Computed values

V₂Fe₃RuBeSi [Pmm2, #25] by DFT (r2SCAN) -> density 7.71 g/cm³, energy above competing phases 61 meV/atom, cohesive energy 5.08 eV/atom, states at Fermi level 0.05 per eV per atom
VSbO₄Se [P2₁, #4] by r2SCAN+U+rVV10 -> computed least direct gap 0.72 eV
Li₅Al₂CrNb₂O₁₀ [R3̄m, #166] by DFT (r2SCAN) -> density 4.61 g/cm³, energy above competing phases 9 meV/atom, cohesive energy 5.70 eV/atom
Bi2O3 [P31], no spin by DFT (r2SCAN) -> formation energy -1.2 eV/atom; vs experimental value: Bi2O3 (P21/c): formation enthalpy -573.9 kJ/mol
Sr₂Lu₂O₅ [P2/c, #13] by DFT (r2SCAN) -> density 6.95 g/cm³, energy above competing phases 120 meV/atom, cohesive energy 6.31 eV/atom
Pt4CuSb3 [R-3m] by r2SCAN+rVV10 -> density 13.35 g/cm³, energy above competing phases 23 meV/atom, cohesive energy 4.97 eV/atom, states at Fermi level 0.47 per eV per atom
Ta₁₉Ir₁₈Cu₃ [Pmm2, #25] by DFT (r2SCAN) -> density 18.17 g/cm³, energy above competing phases 56 meV/atom, cohesive energy 7.82 eV/atom, states at Fermi level 0.50 per eV per atom
NiScAlS₄ [Pnma, #62] by r2SCAN+rVV10 -> formation energy -1.4 eV/atom
Ge₃As₄ [P4/nmm, #129] by r2SCAN+rVV10 -> computed band gap 0.0 eV
Mg2O(CN2) [R-3m] by r2SCAN+rVV10 -> density 2.89 g/cm³, energy above competing phases 37 meV/atom, cohesive energy 5.46 eV/atom
MgFeTe₂ [P3̄m1, #164] by DFT (r2SCAN) -> density 5.67 g/cm³, energy above competing phases 178 meV/atom, cohesive energy 3.15 eV/atom
ZrCrAs [Pnma] by DFT (r2SCAN) -> net magnetic moment 0.0 μB/atom